Computed values

* Ti2ZrHfN4 in R3m: PET-OMat-S (machine-learned potential) Hill-averaged shear modulus G_H 146.1 GPa, Young's modulus E in the Hill approximation 367.6 GPa, elastic stiffness constant C11 437.4 GPa, elastic stiffness constant C12 148.4 GPa, elastic stiffness constant C13 173.0 GPa, elastic stiffness constant C33 414.4 GPa
* Bi2AgPd9 in P4/mmm: PET-MAD-S 1.6 (machine-learned potential) Hill-averaged shear modulus G_H 43.27 GPa, Young's modulus E in the Hill approximation 117.4 GPa, elastic stiffness constant C11 182.7 GPa, elastic stiffness constant C12 107.8 GPa, elastic stiffness constant C13 117.2 GPa, elastic stiffness constant C33 177.8 GPa
* LaCrO4 in I41/a, no spin: vdW-DF-cx density of states within about 0.4 eV of the Fermi energy 0.753 states/eV per atom
* VIrCoSn in F-43m: DFT (PBEsol) density of states within about 0.2 eV of the Fermi energy 0.981 states/eV per atom, average band velocity magnitude at E_F 1.578 10⁵ m/s, DOS spin polarization near E_F 40.82 %, largest local magnetic moment (spin contribution) 1.372 μB
* Cs3Cl2Br in P-6m2, -0.8% uniaxial strain along [0001]: DFT (PBEsol) V/N 42.4 Å³ per atom
* ZnInF6 in R-3, +1.2% uniaxial strain along [0001]: r2SCAN meta-GGA density of states within about 0.2 eV of the Fermi energy 0.977 states/eV per atom, strain energy per atom 0.521 meV per atom, σ_uniaxial (tensile > 0) 0.570 GPa
* W3VZr2 in P4/mmm: DFT (PBEsol) V/N 16.9 Å³ per atom
* AlMg2Si2 in Immm, -1.6% uniaxial strain along [010]: r2SCAN meta-GGA distance from Al to its farthest first-shell neighbor 2.535 angstrom, mean transverse normal strain 0.233 %
* Sr2MnGa2O6 in R-3m, at 5 GPa: r2SCAN meta-GGA magnetization M 0.27 μB per atom
* Sr2Ba2Mg2P2BiSb in Cm: r2SCAN meta-GGA enthalpy of formation -1.10 eV/atom
* La2Ru3CoZn4 in P-4m2: PET-OMat-S (machine-learned potential) (remark: without LO-TO splitting) highest Γ-point phonon frequency 266 cm⁻¹
* AgMo4 in I4/m: EAM (force field) Hill-averaged shear modulus G_H 98.91 GPa, Young's modulus E in the Hill approximation 253.2 GPa, elastic stiffness constant C11 315.6 GPa, elastic stiffness constant C12 119.1 GPa, elastic stiffness constant C13 128.3 GPa, elastic stiffness constant C33 343.1 GPa